First-principles data

| crystal | space group | method | E_form [eV/atom] |
|---|---|---|---|
| LiVRhTl | F-43m | vdW-DF-C09 | 0.00 |